DFT results

Rh solute at the (10-12)[1-210] symmetrical tilt grain boundary in hcp Ru, substituting for Ru 1.9 Å from the boundary plane, one solute atom per 0.69 nm²
functional: DFT-r2SCAN
remark: this method missed its lab check
E<sub>seg</sub> vs. substitutional solute in bulk Ru (E<sub>seg</sub> < 0: segregation favored): 0.00 eV

silver interstitial in amorphous TiB<sub>2</sub>, relaxed from the largest voids, mean over sites
functional: DFT-r2SCAN
remark: this method missed its lab check; a learned potential made the glass; the glass settled further at some sites; other atoms move most in some hops; single hops understate the barrier to diffusion
lowest hopping barrier (single jump): 2.77 eV
solution energy at the easiest hop's saddle against bulk Ag: 4.14 eV

F-terminated Si(100)-(2×1) (one F per dimer atom), O atom (in O2Ru; bonded to Ru) of reacted RuO4 (split into O2Ru (on Si) and 2 × O (on Si)), coverage 0.85 per nm²
functional: r²SCAN on r²SCAN+rVV10 geometries
remark: other products may be lower
Q<sub>Bader</sub> of O (ground state): -0.56 e

amorphous oxide with a metal composition of In:Ga:Zn = 3:2:1, Zn atom (bonded to 4 O at 1.89 to 2.06 Å), defect-free, quenched sample 6
functional: LAK on r²SCAN geometries
remark: such values missed their lab check; a learned potential made the glass
zinc-67 quadrupolar coupling C_Q: -21.7 MHz